antiperovskite La₃SnN | PBEsol | maximum-to-minimum directional resistivity ratio 1.00 | electron-phonon resistivity at 300 K along the direction of highest conductivity 39.81 micro-ohm cm | resistivity of a square wire of width 8 nm at 300 K 52.0 micro-ohm cm | Drude relaxation time at 300 K 7.3 fs | plasma frequency (PBEsol) 4.11 eV | phonon-limited electrical resistivity at 77 K from the Ziman formula 7.56 micro-ohm cm